First-principles data

WCr2 (Fd-3m) by optPBE-vdW => near-Fermi-level density of states (DOS, window half-width ≈ 0.4 eV) 1.334 states/eV per atom
Ni9In2Sn (P4/mmm), substitutional Pd impurity at the Ni site (PdNi) (site 1 of 4), 1 out of 36 by DFT-r2SCAN (remark: doubtful: two programs disagree under PBEsol) => near-Fermi-level density of states (DOS, window half-width ≈ 0.4 eV) 0.711 states/eV per atom, M_tot per cell 8.454 μB, largest local spin magnetic moment μ_spin 0.372 μB
Ni7GaP2 (I4/mmm), neutral vacant Ni site (VNi) (12-fold site), 50-atom supercell, referenced to the pure elements by DFT-r2SCAN => energy of formation 0.9 eV
Sc3Zr5N8 (R-3m), substitutional O impurity at the N site (ON) (next to 3 Sc and 3 Zr), 1 out of 16 by r2SCAN+rVV10 => substitution energy E_sub -1.8 eV